a (11-20)-oriented Ba₂AuP surface in R3m, rhombohedral (11.4 Å slab) was studied in HISS+SOC (remark: doubtful: it includes the strain energy of another functional's geometry), where its γ_surf equals 0.40 J/m2. a (11-20)-oriented PtAgCu₅Al surface in R3m, rhombohedral (4.2 Å slab) was studied in GGA-PBEsol, where its γ_surf equals 1.50 J/m2. Within BEEF-vdW, the (001) surface of Sc3Zr2Co2 in C2/m (22.3 Å film) (remark: doubtful: it includes the strain energy of another functional's geometry) is found to have a γ_surf of 1.51 J/m2. Within MS-PBEl, a (100)-oriented Hf₂Al surface in I4/mcm, tetragonal (16.9 Å slab) (remark: doubtful: it includes the strain energy of another functional's geometry) is found to have a γ_surf of 2.05 J/m2.